| compound | symmetry | case | experimental value | theory | remark | electron affinity (EA) [eV] |
|---|---|---|---|---|---|---|
| Ca2AuO2Br | R-3m | (11-20) surface, 7.5 Å film | - | HISS+SOC | - | 1.51 |
| Sn2Pb3Se2Te3 | R3m, rhombohedral | (11-20) surface, 8.8 Å thick film | - | r²SCAN | - | 3.64 |
| Cs2PbCl2At2 | I4/mmm | (100) surface, 8.5 Å film | - | PBEsol | - | 2.81 |
| Sn2HfSiO8 | Immm, orthorhombic | (001) surface, 10.0 Å thick film | - | r²SCAN | - | 5.04 |
| ZrNa2TeO6 | R-3, rhombohedral | (11-20) surface, 5.5 Å thick film | - | sX-LDA | - | 3.36 |
| GaInPSb | Pmm2, orthorhombic | (100) surface, 14.7 Å thick film | - | rev-vdW-DF2 | - | 4.29 |
| NiSn2F6 | P-3, trigonal | (10-10) surface, 15.2 Å thick film | - | PBEsol | - | 4.53 |
| InNaFr2F6 | Fm-3m, cubic | (110) surface, 12.7 Å thick film | - | HISS | - | 1.88 |
| PbBa4At4 | C2/m, monoclinic | (001) surface, 10.6 Å thick film | - | WC | - | 2.81 |
| TeP2O6F2 | P-3 | sheet, 1 layer | - | N12-SX | - | 2.69 |
| SnZnCs2Te4 | I-42m, tetragonal | (100) surface, 18.0 Å thick film | - | LDA | - | 4.28 |
| Ge | P43212, tetragonal | (100) surface, hydrogen-terminated film, 8.9 Å thick | - | optB88-vdW | - | 3.95 |
| InNa4Br5 | I4/m, tetragonal | (100) surface, 14.4 Å thick film | - | r²SCAN | - | 1.77 |
| cotunnite HfO2 | Pnma, orthorhombic | (010) surface, 9.9 Å thick film | HfO2 (phase not stated): electron affinity 2.7 eV | PBEsol | - | 3.58 |
| ZrS2I2 | P-1, triclinic | 2D slab, 2 ML | - | r2SCAN+D3(BJ) | - | 4.59 |
| H2MnOCl2 | Pnma, orthorhombic | (100) surface, 13.3 Å thick film | - | PBEsol | - | 3.66 |
| AgCsBr2 | - | thin (100)-oriented layer, thickness of about 10 Å, with substitution of the outermost Ag by Cu | - | HSE06 | - | 2.46 |
| MgSr2Sb2 | Cmc21, orthorhombic | (010) surface, 8.8 Å thick film | - | PBEsol | - | 2.38 |
| SnZrSSe3 | Pm, monoclinic | 2D slab, 2 ML | - | MS0 | doubtful | 5.25 |
| CdCa2Sb2 | Pnma, orthorhombic | (001) surface, 8.7 Å thick film | - | r²SCAN | - | 2.61 |
| BaMgS2 | Pnma | (001) surface, 6.9 Å film | - | PBEsol | - | 3.65 |
| Sc2In2GaN5 | Immm | (010) surface, 4.6 Å film | - | BEEF-vdW | - | 3.60 |
| In2AsBi | I-42d, tetragonal | (110) surface, 4.6 Å thick film | - | sX-LDA | - | 3.70 |
| ZnCa2NAs | P21/m, monoclinic | (100) surface, 6.3 Å thick film | - | PBEsol | - | 2.00 |